Simulation summary

compound & space group & case & functional & remark & result \\
\hline
Si(111), with one F on each top Si atom & - & etch step (*Si)3Si• + COF2(g) → (*Si)3SiF + COF(g) (the dangling bond taking F from COF2), 1.15 nm² cell & r2SCAN+rVV10 & - & length of the newly formed Si-F bond in the product 1.60 angstrom \\
bare W(110) surface & - & reaction WOCl4 → WCl4* + O*, 1.13 nm² cell & rev-vdW-DF2//r2SCAN+rVV10 & not checked against measurements & energy of the adsorbed products relative to the separated reactants -5.74 eV \\
aqueous conversion of [TiO(C2H3O2)(OH)2(H2O)2]⁻ (distorted octahedral, singlet, ligand bound by 1 carboxyl O) to [Ti(C2H3O2)(OH)4]⁻ (trigonal bipyramidal, singlet, ligand bound by 1 carboxyl O) & - & balanced by liquid water; ligand, in any protonation state: acetate & LC-ωPBE-D3(BJ)/SMD//B3LYP-D4 with no outer waters & not checked against measurements & standard free energy change ΔG° at 25 °C -14.8 kJ/mol \\
Al & Fm-3m & Bi on Al's site at the 1/2⟨110⟩ 60° dislocation, Burgers vector 1/2⟨110⟩, line along ⟨110⟩, glide plane (111), one defect per 8.5 Å of line & DFT (PBEsol) & the same calculation in r2SCAN missed its lab check & defect–dislocation interaction energy, with attraction counted as positive 0.73 eV \\
am-Al2O3 with a surface OH concentration of 7.2 per nm² & - & surface O atom (bonded to 3 Al; 3.0 Å below the adsorbate-free surface's top heavy atom) beside intact adsorbed Si(nPr)Cl3, coverage 0.90 per nm² & r2SCAN on r2SCAN+rVV10 geometries & one small patch, and a learned potential made the glass; the surface is metastable, as it has a lower form; at best metastable, as a reacted form is lower; a bond of the surface opens & ground-state Bader charge of O -1.65 e; O Bader charge (core-hole state, incl. hole charge) -0.93 e \\
InGaZnO4 & P2/m & Ga on Zn's site next to a vacancy of O, with its cations ordered, on the O site with 3 In + 1 Zn neighbours at a mean 2.12 Å, net spin 1 μB at charge +2 and 0 μB at charge +1, in a metastable form at charge +1 & DD-r2SCAN & one charge is never the lowest (negative U); the pair isn't bound at some charges & (1+/2+) thermodynamic transition level above the valence band edge 2.76 eV; (1+/2+) thermodynamic transition level below the conduction band edge 1.33 eV \\
bare Ru(0001) surface & - & tricarbonyl(trimethylenemethane)ruthenium adsorbed on a full inhibitor layer of bis(dimethylamino)dimethylsilane (bound by SiMe2(NMe2)2 → SiC6H17N2* + ½ H2; 1.9 per nm²), less one molecule per cell,, 1.57 nm² cell & transition-state theory on r2SCAN+rVV10 & not checked against measurements; with estimated vibrations & Arrhenius activation energy Ea,des for desorption of the intact molecule, T = 250 °C 3.40 eV; log₁₀ of the Arrhenius prefactor for desorption of the intact molecule, in s⁻¹, at 250 °C 18.2; lg(k_des/s⁻¹), molecular desorption, T = 150 °C -22.3; lg(k_des/s⁻¹), molecular desorption, T = 250 °C -14.6; lg(k_des/s⁻¹), molecular desorption, T = 350 °C -9.3 \\
SiCH3(ads) → CH3(ads) + Si(ads) on CoSi(100) (Co/Si termination) & - & - & harmonic transition-state theory on optB88-vdW//rev-vdW-DF2 & the same calculation in rev-vdW-DF2 missed its lab check on barriers & log10 of the forward rate coefficient in s⁻¹ at 200 °C 3.6; log10 of the forward rate coefficient in s⁻¹ at 300 °C 5.2; log10 of the forward rate coefficient in s⁻¹ at 400 °C 6.3; log₁₀(k_−1/s⁻¹), reverse step, per site with θ = 1 for each reacting adsorbate, T = 300 °C 7.3 \\
the gas-phase reaction ZrI2 → ZrI + I & - & - & PBE0-D3(BJ) & a ground state's spin is unsure & Zr-I internuclear distance to the outgoing ligand in the undissociated reactant 2.711 angstrom; Σ(Wiberg-Mayer bond orders) to the leaving ligand 1.03; relaxed bond force constant k_relaxed for the bond that dissociates 148 N/m; net Bader charge on the leaving group in the reactant -0.62 e; ΔE_elec for dissociation into unrelaxed fragments 398 kJ/mol \\
[Fe(H2O)6]³⁺ + C2H3O2⁻ ⇌ [Fe(C2H3O2)(H2O)5]²⁺ + H2O in water & - & ligand, in any protonation state: acetate & r2SCAN-D4/SMD//B3LYP-D4 with no outer waters & the same calculation in ωB97M-V/SMD missed its lab check; the method's mean absolute error on like measurements is 8.8 log units & log10 K_assoc at T = 25 °C 17.9 \\
aqueous cleavage of the Si-C bond of Si(OH)3-C≡CH (a cluster model of a low-k film, as made or after a plasma) by F⁻ & - & 3 further explicit waters, etchant at 1 mol/L, associative path & DLPNO-CCSD(T)/CBS//B3LYP-D4 plus ωB97M-V/SMD solvation & this method missed its lab check; the change with temperature is unreliable; B3LYP-D4 and ωB97M-V disagree, so the saddle may be misplaced & per-bond log10 TST rate (rate in s⁻¹) for 1 M etchant at T = 80 °C 3.2 \\
tin-doped SiGe (F-43m) with a dopant concentration of 8.7×10²⁰ atoms/cm³ (3.7% of the germanium replaced) & - & ordered alloy, periodic array of neutral dopants, at the undoped r2SCAN lattice, no spin-orbit coupling & HSE06 on r2SCAN geometries & not checked against measurements & impurity scattering potential for electrons (rms matrix element times cell volume) at q = 1.07 Å⁻¹ and 0.12 eV from the conduction band edge 5 eV Å³ \\
aqueous conversion of [Sn(C2H4O7P2)(H2O)2]²⁻ (distorted seesaw, singlet, ligand bound by 2 phosphoryl O, protonated at alcohol O) to [Sn(C2H4O7P2)]²⁻ (trigonal pyramidal, singlet, ligand bound by 1 alcohol O and 2 phosphoryl O, protonated at phosphoryl O) & - & balanced by liquid water; ligand, in any protonation state: 1-hydroxyethane-1,1-diphosphonate & LC-ωPBE-D3(BJ)/SMD//B3LYP-D4 with no outer waters & not checked against measurements & standard free energy change ΔG° at 25 °C -20.3 kJ/mol \\
monoclinic hafnium(IV) oxide & - & vacancy-Mg pair (Va_O–Mg_Hf), charge +1, spin 1/2, on the O site with 3 Hf at a mean 2.08 Å, about C1 symmetry, nucleus: O with 1 Mg at 2.18 Å and 2 Hf at 2.18 to 2.28 Å, with the most spin & PBEsol on HSE06 geometries & this charge is never the stable one & isotropic ¹⁷O hyperfine constant A_iso -23.2 MHz; A_dip(¹⁷O) (A∥ = A_iso + 2A_dip) -89.9 MHz; nuclear quadrupole coupling constant of ¹⁷O -9.60 MHz; spin density integrated over the atom's Voronoi cell 0.608 electrons \\
gas-phase reaction WCl5Br → WCl5 + Br & - & - & a collision-limit estimate on ωB97M-V//PBE0-D3(BJ) & not checked against measurements; unsure, as CCSD(T) disagrees; spin-orbit coupling is treated only roughly & upper-bound log10 k(p→∞) at 200 °C, with k in s⁻¹ 5.5; upper-bound log10 k(p→∞) at 300 °C, with k in s⁻¹ 7.5; upper-bound log10 k(p→∞) at 400 °C, with k in s⁻¹ 8.9 \\
electron-induced cleavage of a free SiF3(NH3) molecule into neutral SiF3, the NH3⁺ fragment ion and 2 outgoing electrons & - & - & ωB97M-V//ωB97X-D3(BJ) & not checked against measurements & thermochemical threshold Eth(0 K) 10.58 eV \\